Calculated properties

At the HSE06 level, a Si atom (bonded to 4 N at 1.70 to 1.84 Å; 1.9 Å from the defect's centre; 3.6 Å into the amorphous Si2N2O from the other interface) at an N vacancy (charge +1; 4.6 Å into the amorphous Si2N2O from the interface) in a stack of Si2N2O on Si(001) (remark: one small model of the interface) shows a ground-state intrinsic atomic orbital (IAO) charge on the silicon atom of 1.48 e.

According to HSE06, a Si atom (bonded to 1 O at 1.68 Å and 3 Si at 2.39 to 2.49 Å; 1.3 Å from the defect's centre; 0.3 Å into the Si from the Si/SiO2 interface at the channel's upper face) at an O vacancy (charge 0; 0.1 Å into the amorphous SiO2 from the Si/SiO2 interface at the channel's upper face) in a stack of Hf0.5Zr0.5O2/SiO2 on Si(001) (remark: one small model of the interface) has a ground-state intrinsic atomic orbital (IAO) charge on the silicon atom of 0.56 e.

At the HSE06 level, a Si atom (bonded to 3 O at 1.61 to 1.63 Å and 1 Si at 2.35 Å; 1.3 Å from the defect's centre; 4.8 Å into the amorphous SiO2 from the interface) at an O vacancy (charge 0; 4.4 Å into the amorphous SiO2 from the interface) in a stack of SiO2 layer on the 4H-SiC(11-20) surface (remark: one small model of the interface) shows a ground-state intrinsic atomic orbital (IAO) charge on the silicon atom of 1.42 e.

According to HSE06, a Si atom (bonded to 1 N at 1.83 Å and 3 Si at 2.34 to 2.47 Å; bonded to the added N; 1.7 Å into the Si from the interface) at a Si dangling bond (backed by three Si) with N in place of the Si (charge 0; 1.0 Å into the Si from the interface) in a stack of HfO2 on Si(001) (remark: one small model of the interface) has a ground-state intrinsic atomic orbital (IAO) charge on the silicon atom of 0.36 e.

According to HSE06, a Si atom (bonded to 1 H at 1.44 Å and 3 O at 1.59 to 1.60 Å; bonded to the added H; 1.9 Å into the amorphous SiO2 from the interface) at an N vacancy with added 2 H (charge 0; spin moment 1 μB; 0.3 Å into the amorphous SiO2 from the interface) in a stack of SiO2 on GaN(1-100) (remark: one small model of the interface; atoms move off their sites; a lower structure may be missing) has a ground-state intrinsic atomic orbital (IAO) charge on the silicon atom of 1.63 e.

At the HSE06 level, a Si atom (bonded to 4 Si at 2.36 to 2.53 Å; 4.2 Å from the defect's centre; 7.1 Å into the Si from the interface) at interstitial H (charge -1; 8.5 Å into the Si from the interface) in a stack of SiO2 on Si(111) (remark: one small model of the interface) shows a ground-state intrinsic atomic orbital (IAO) charge on the silicon atom of -0.12 e.

According to HSE06, a Si atom (bonded to 3 Si at 2.32 to 2.36 Å and 1 Ge at 2.39 Å; 3.8 Å from the defect's centre; 7.8 Å into the Si0.75Ge0.25 from the interface) at a Ge vacancy (charge -1; spin moment 1 μB; 7.7 Å into the Si0.75Ge0.25 from the interface) in a stack of SiO2/Si0.75Ge0.25(001) stack with the Si0.75Ge0.25 coherently strained to silicon (remark: one small model of the interface; the alloy is an ordered stand-in) has a ground-state intrinsic atomic orbital (IAO) charge on the silicon atom of 0.00 e.

According to HSE06, a Si atom (bonded to 4 N at 1.66 to 1.82 Å; 2.3 Å from the defect's centre; 4.6 Å into the amorphous Si3N4 from the interface) at interstitial H (charge +1; 3.3 Å into the amorphous Si3N4 from the interface) in a stack of Si3N4 layer on the (111) surface of silicon (remark: one small model of the interface) has a ground-state intrinsic atomic orbital (IAO) charge on the silicon atom of 1.51 e.

At the HSE06 level, a Si atom (bonded to 2 O at 1.65 to 1.74 Å, 1 Hf at 2.60 Å and 1 Zr at 2.76 Å; 1.0 Å from the defect's centre; 0.1 Å into the amorphous SiO2 from the interface) at an O vacancy (charge -2; 0.4 Å into the orthorhombic Hf0.5Zr0.5O2 from the interface) in a stack of orthorhombic Hf0.5Zr0.5O2(100) on amorphous SiO2 (remark: one small model of the interface; the alloy is an ordered stand-in) shows a ground-state intrinsic atomic orbital (IAO) charge on the silicon atom of 0.50 e.